Simulation summary

N5Nb2Ta2V (space group P-6m2) was studied in PBEsol (remark: without LO-TO splitting), where its maximum zone-center phonon frequency (no LO-TO splitting) equals 635 1/cm. Within LDA, Pb2SSe (space group I41/amd) (remark: without LO-TO splitting) is found to have a maximum zone-center phonon frequency (no LO-TO splitting) of 190 1/cm. InPd (space group Pm-3m) (+2.25% uniaxial strain along [111], other dimensions held) was studied in HSE06 (remark: without LO-TO splitting), where its maximum zone-center phonon frequency (no LO-TO splitting) equals 136 1/cm. PRhSr (space group P-6m2) was studied in PBEsol (remark: without LO-TO splitting), where its maximum zone-center phonon frequency (no LO-TO splitting) equals 320 1/cm. Within PBEsol, In4Ga3P3As4 (space group R3m) (-3% uniaxial strain along [0001]) (remark: without LO-TO splitting) is found to have a maximum zone-center phonon frequency (no LO-TO splitting) of 366 1/cm. Br4I2NbO2Ta (space group Cm) (+1.6% uniaxial strain along [001], other dimensions held) was studied in r²SCAN+D3(BJ) (remark: without LO-TO splitting), where its maximum zone-center phonon frequency (no LO-TO splitting) equals 412 1/cm. Within r²SCAN, ScZn3InO6 (space group R3m) (at 4 GPa) (remark: without LO-TO splitting) is found to have a maximum zone-center phonon frequency (no LO-TO splitting) of 701 1/cm. Within r²SCAN, AsGe2Hg2Sb3 (space group C2) (remark: without LO-TO splitting) is found to have a maximum zone-center phonon frequency (no LO-TO splitting) of 236 1/cm. Within PBEsol, CrRbS2 (space group R3m) (+1% biaxial strain in the (10-10) plane) (remark: without LO-TO splitting) is found to have a maximum zone-center phonon frequency (no LO-TO splitting) of 312 1/cm. Within SevenNet-l3i5 (machine-learned potential), Y6Ge3Se2S (space group C2/m) (+0.75% biaxial strain in the (001) plane) (remark: without LO-TO splitting) is found to have a maximum zone-center phonon frequency (no LO-TO splitting) of 193 1/cm. Cd3Hg2S4Te (space group Imm2) (at 4 GPa) was studied in PET-MAD-S 1.6 (machine-learned potential) (remark: without LO-TO splitting), where its maximum zone-center phonon frequency (no LO-TO splitting) equals 300 1/cm. NbPt3 (space group Pm-3m) (+0.5% biaxial strain in the (001) plane) was studied in CHGNet 0.3.0 (machine-learned potential) (remark: without LO-TO splitting), where its maximum zone-center phonon frequency (no LO-TO splitting) equals 108 1/cm. B2C2Lu (space group I4/mcm) was studied in PBEsol (remark: without LO-TO splitting), where its maximum zone-center phonon frequency (no LO-TO splitting) equals 1388 1/cm. MoZnAl2 (space group I-4m2) was studied in HISS (remark: without LO-TO splitting), where its maximum zone-center phonon frequency (no LO-TO splitting) equals 370 1/cm. SrZn5 (space group P6/mmm) was studied in r²SCAN (remark: without LO-TO splitting), where its maximum zone-center phonon frequency (no LO-TO splitting) equals 207 1/cm. Within PBEsol, CMoNNb (space group R3m) (at 2.5 GPa) (remark: without LO-TO splitting) is found to have a maximum zone-center phonon frequency (no LO-TO splitting) of 721 1/cm. AgCa6Pt (space group Amm2) was studied in PET-OMat-S (machine-learned potential) (remark: without LO-TO splitting), where its maximum zone-center phonon frequency (no LO-TO splitting) equals 187 1/cm. Zr2MoPd (space group P4/mmm) was studied in MACE-MPA-0 (machine-learned potential) (remark: without LO-TO splitting), where its maximum zone-center phonon frequency (no LO-TO splitting) equals 184 1/cm. AlFeMnMo (space group P4mm) (+3.6% biaxial strain in the (100) plane) was studied in HSE06 (remark: without LO-TO splitting), where its maximum zone-center phonon frequency (no LO-TO splitting) equals 345 1/cm. As4Se5 (space group P21/m) was studied in r²SCAN+D3(BJ) (remark: without LO-TO splitting), where its maximum zone-center phonon frequency (no LO-TO splitting) equals 256 1/cm. gallium ferrite (FeGaO3) (space group P63/mmc) was studied in HSE06 (remark: not the ground state; without LO-TO splitting), where its maximum zone-center phonon frequency (no LO-TO splitting) equals 681 1/cm. Cs3CuF6 (space group P-1) (at 6 GPa) was studied in PBEsol (remark: without LO-TO splitting), where its maximum zone-center phonon frequency (no LO-TO splitting) equals 518 1/cm. Within PBEsol, CoNb4 (space group I4/m) (remark: without LO-TO splitting) is found to have a maximum zone-center phonon frequency (no LO-TO splitting) of 260 1/cm. CGeSiSn (space group P3m1) was studied in HSE06 (remark: without LO-TO splitting), where its maximum zone-center phonon frequency (no LO-TO splitting) equals 715 1/cm. titanium orthosilicate (TiSiO4) (space group P63mc) was studied in GAM (remark: without LO-TO splitting), where its maximum zone-center phonon frequency (no LO-TO splitting) equals 1101 1/cm. CGeSn6 (space group P3m1) (+2.4% biaxial strain in the (0001) plane) was studied in PET-MAD-S 1.6 (machine-learned potential) (remark: without LO-TO splitting), where its maximum zone-center phonon frequency (no LO-TO splitting) equals 541 1/cm. Within Stillinger-Weber (force field), Cd2HgTe4Zn (space group P-4m2) (remark: without LO-TO splitting) is found to have a maximum zone-center phonon frequency (no LO-TO splitting) of 258 1/cm. Within BEEF-vdW, breithauptite (nickel antimonide) (remark: without LO-TO splitting) is found to have a maximum zone-center phonon frequency (no LO-TO splitting) of 243 1/cm. Within PBEsol, ZrRuC (space group P-62m) (remark: without LO-TO splitting) is found to have a maximum zone-center phonon frequency (no LO-TO splitting) of 428 1/cm. Cs2MgSTe2Zn (space group Cm) was studied in PET-OMAD-S (machine-learned potential) (remark: without LO-TO splitting), where its maximum zone-center phonon frequency (no LO-TO splitting) equals 383 1/cm. CoGaNi2 (space group F-43m) was studied in r²SCAN (remark: without LO-TO splitting), where its maximum zone-center phonon frequency (no LO-TO splitting) equals 267 1/cm. Within PBEsol, AuAlS2 (space group C2/c) (+1.5% biaxial strain in the (001) plane) (remark: without LO-TO splitting) is found to have a maximum zone-center phonon frequency (no LO-TO splitting) of 447 1/cm.